GGA-PBEsol predicts that RuFeSi (Cmcm, orthorhombic) has an a-axis length of 3.802 angstrom, a cell parameter along the b axis of 8.146 angstrom, a unit cell dimension c of 4.648 angstrom, a density of 8.535 g cm⁻³, a mean nearest-neighbor separation of 2.387 angstrom and a shortest interatomic distance of 2.324 angstrom.
PET-MAD-S 1.6 (machine-learned potential) gives the (001) face of Pb3Sn2Se5 (Immm, orthorhombic) (t_film = 10.7 Å) a surface energy γ of 0.45 J/m2.
MACE-MPA-0 (machine-learned potential) gives Cu4Sn3Bi (Pmm2, orthorhombic) an average volume per atom of 20.0 Å3/atom.
r2SCAN meta-GGA predicts that the (100) face of MgZnO2 (Pmma, orthorhombic) (t_film = 10.6 Å) has a surface energy γ of 0.96 J/m2.
GGA-PBEsol predicts that a La substitutional on Ba (14-fold site) in Ba3Ga2Al3 (P63/mmc, hexagonal) (substitution level 1/12) has an electronic DOS in a window of about ±0.4 eV centered on the Fermi energy of 0.469 states/eV per atom.
BEEF-vdW predicts that a neutral Sn-on-S antisite (site 2 of 3) in Li2SnS3 (C2/c) (24-atom cell, from the pure elements) (remark: doubtful: it includes the strain energy of another functional's geometry) has an energy of formation of 1.85 eV.
GGA-PBEsol predicts that the (11-20) face of MgCuAs (P3m1, trigonal) (t_film = 8.2 Å) has a calculated Eg of 0.19 eV.
r²SCAN+rVV10 gives the (11-20) surface of Y2SSeH2 (P-3m1) (7.5 Å film) a calculated Eg of 2.37 eV.
HSE06 hybrid DFT predicts that the (010) face of TlF3 (Pnma, orthorhombic) (t_film = 10.6 Å) has a surface energy γ of 0.14 J/m2.
PET-MAD-S 1.6 (machine-learned potential) gives the (10-10) face of ZrIrAs (P-62m, hexagonal) (t_film = 22.7 Å) a surface energy γ of 1.87 J/m2.
HSE06 hybrid DFT predicts that the (001) face of RbBS3 (P21/c, monoclinic) (t_film = 8.4 Å) has a calculated Eg of 3.46 eV.
r2SCAN meta-GGA predicts that the (001) face of Fe (Fm-3m, cubic) (t_film = 3.4 Å) (remark: doubtful) has a maximum local spin moment of 2.898 μB.